Simulation summary

Within r2SCAN+U shifted to the HSE06 gap, Cs2NiSF6 in I4/mmm is found to have a refractive index at 589 nm (across c) of 1.74 and a refractive index at 589 nm (along c) of 1.55. tetragonal Zn$_4$La$_5$Ca in P4/mmm was studied in r2SCAN, where its formation energy equals -0.26 eV per atom. monoclinic CrSc$_2$F$_8$ in C2/m was studied in r2SCAN+U (remark: elastically unstable), where its elastic constant (C44) equals -7.2 GPa, its elastic constant (C55) equals 68.0 GPa, its elastic constant (C66) equals 20.4 GPa, its elastic constant (C15) equals -44.9 GPa, its elastic constant (C25) equals 13.2 GPa and its elastic constant (C35) equals -1.0 GPa. rhombohedral PbKSCl in R3m was studied in r2SCAN+rVV10, where its distance to the next valence band equals 0.76 eV. monoclinic CoBi$_4$S$_7$ in C2/m was studied in r2SCAN, where its bulk modulus equals 39 GPa. triclinic K$_3$TiO$_3$NH$_2$ in P-1 was studied in r2SCAN, where its volume equals 15.4 Å³ per atom. YHf2Fe9 in R-3m was studied in r2SCAN, where its mean Bader charge (Y) equals 1.63 e, its mean Bader charge (Hf) equals 1.34 e and its mean Bader charge (Fe) equals -0.48 e. Within r2SCAN, orthorhombic Pt$_4$RhFe$_5$ in Pmmm is found to have an elastic constant (C11) of 376 GPa, an elastic constant (C12) of 177 GPa, an elastic constant (C13) of 87.7 GPa, an elastic constant (C22) of 318 GPa, an elastic constant (C23) of 174 GPa and an elastic constant (C33) of 378 GPa. rhombohedral Ni$_7$Sc$_3$B$_2$ in R-3m was studied in r2SCAN, where its interband ε2 (0.5 eV) equals 78, its interband ε2 (0.75 eV) equals 50, its interband ε2 (1 eV) equals 45, its interband ε2 (1.25 eV) equals 29, its interband ε2 (1.5 eV) equals 25 and its interband ε2 (2 eV) equals 24. Within r2SCAN, monoclinic Ga$_5$Pt$_3$Ge in C2/c is found to have a plasma frequency of 6.20 eV, a rms Fermi velocity of 8.07 ×10⁵ m/s, a resistivity times mean free path of 11.1 ×10⁻¹⁶ Ω m², a lowest plasma frequency of 5.96 eV, a highest plasma frequency of 6.41 eV and a resistivity times mean free path along best axis of 10.2 ×10⁻¹⁶ Ω m². SrGa12O19 in P63/mmc was studied in r2SCAN, where its gap slope with pressure equals 30.0 meV/GPa, its calculated gap slope with log volume equals -5.87 eV, its calculated least direct gap slope with log volume equals -5.87 eV and its hydrostatic bulk modulus equals 196 GPa. Within r2SCAN, tetragonal GaAu$_2$AgBa in I-4m2 is found to have an elastic constant (C11) of 79.9 GPa, an elastic constant (C12) of 52.4 GPa, an elastic constant (C13) of 63.0 GPa, an elastic constant (C33) of 85.9 GPa, an elastic constant (C44) of 16.7 GPa and an elastic constant (C66) of 9.3 GPa. cubic Zn$_2$YCa in Fm-3m was studied in r2SCAN, where its plasma frequency equals 5.03 eV, its rms Fermi velocity equals 6.01 ×10⁵ m/s and its resistivity times mean free path equals 12.3 ×10⁻¹⁶ Ω m². monoclinic Cu$_6$Ni$_5$ in C2/m was studied in r2SCAN, where its shear modulus equals 75.0 GPa, its Young's modulus equals 198 GPa, its Poisson ratio equals 0.32, its density equals 9.31 g/cm³, its hydrostatic bulk modulus equals 186 GPa and its universal anisotropy index equals 1.5. Within r2SCAN, Pd5Se2 in C2/c is found to have an absorption of a small sphere in water (400 to 700 nm) of 19 μm²/μm³ and an absorption of a small sphere in water (700 to 1350 nm) of 5.6 μm²/μm³. rhombohedral PtCu$_2$CsCl$_8$ in R-3 was studied in r2SCAN+U+rVV10, where its resistivity times mean free path along worst axis equals 414 ×10⁻¹⁶ Ω m² and its spin polarisation of current equals -100 %. Within r2SCAN, orthorhombic Ta$_3$ScC$_4$ in Cmmm is found to have a wavelength (dip in reflectance) of 580 nm and a reflectance (dip in reflectance) of 29 %. Within r2SCAN+rVV10, monoclinic TcBaO$_4$Br in C2/m is found to have a nearest neighbours (Tc–O) of 1.70 Å, a nearest neighbours (Ba–O) of 2.70 Å and a nearest neighbours (Ba–Br) of 3.16 Å. Within r2SCAN, monoclinic Ga$_2$ZnCu$_6$ in C2/m is found to have an electrons per atom (filled shells, Ga 4p) of 3.0 and a band centre from the Fermi level (filled shells, Ga 4p) of -4.08 eV. Within r2SCAN, rhombohedral Mn$_3$Hf$_2$Ge in R-3m is found to have a quadrupole coupling size (Mn) of 26.5 MHz, a highest NQR line (Mn) of 7.37 MHz, a field gradient Vzz (Ge) of 3.38 ×10²¹ V/m², a field gradient's asymmetry (Ge) of 0.86, a quadrupole coupling size (Ge) of 16.0 MHz and a highest NQR line (Ge) of 2.50 MHz. tetragonal Sn$_{12}$Ca$_3$Sr in P4/mmm was studied in r2SCAN, where its formation energy equals -0.36 eV per atom. Within HSE06, tetragonal CuRhLa$_2$As$_2$O$_2$ in P-4m2 is found to have a calculated band gap of 0.00 eV. Ba8SrIn4N in I4/m was studied in r2SCAN, where its elastic constant (C11) equals 27.2 GPa, its elastic constant (C12) equals 14.1 GPa, its elastic constant (C13) equals 12.9 GPa, its elastic constant (C33) equals 35.9 GPa, its elastic constant (C44) equals 13.9 GPa and its elastic constant (C66) equals 8.5 GPa. orthorhombic InNaGeS$_4$ in Cmcm was studied in HSE06, where its calculated least direct gap equals 2.64 eV and its calculated band gap with spin-orbit coupling equals 2.54 eV. Within r2SCAN, tetragonal Zn$_2$PtIrCo$_2$Ti$_2$ in P-4m2 is found to have a quadrupole coupling size (Zn) of 2.04 MHz and a highest NQR line (Zn) of 0.549 MHz. monoclinic In$_2$Mg$_3$Sc$_3$ in Pm was studied in r2SCAN, where its absorption of a small sphere in water (400 to 700 nm) equals 18 μm²/μm³ and its absorption of a small sphere in water (700 to 1350 nm) equals 5.3 μm²/μm³. Ac3PaP2N8 in P-3m1 was studied in r2SCAN, where its hole mass (in the ab plane) equals 1.9 m_e and its hole mass (along c) equals 0.93 m_e. monoclinic iron(II) diphosphate in C2/m was studied in r2SCAN+U, where its largest spin moment within a sphere equals 3.32 μB. Within r2SCAN+rVV10, monoclinic C$_6$H$_4$Au$_2$Cl$_6$N$_2$S$_2$ in C2/c is found to have an electrons per atom (filled shells, Au 5d) of 9.0, a band centre from the valence band top (filled shells, Au 5d) of -4.22 eV, an electrons per atom (filled shells, C 2p) of 2.7, a band centre from the valence band top (filled shells, C 2p) of -5.25 eV, an electrons per atom (filled shells, N 2p) of 3.5 and a band centre from the valence band top (filled shells, N 2p) of -5.76 eV. orthorhombic AlCo$_2$Lu$_2$ in Immm was studied in r2SCAN, where its plasma frequency equals 2.60 eV, its rms Fermi velocity equals 2.47 ×10⁵ m/s, its resistivity times mean free path equals 19.9 ×10⁻¹⁶ Ω m², its lowest plasma frequency equals 2.10 eV, its highest plasma frequency equals 3.03 eV and its resistivity times mean free path along best axis equals 15.9 ×10⁻¹⁶ Ω m². Within r2SCAN+U+rVV10, Na3Tl3MnBr8 in R-3m is found to have an electron effective mass of 0.60 electron masses. Within r2SCAN+rVV10, monoclinic In$_4$I$_3$Br in P2/c is found to have a mean Bader basin volume (In) of 29.4 Å³, a mean Bader basin volume (I) of 44.9 Å³ and a mean Bader basin volume (Br) of 35.6 Å³.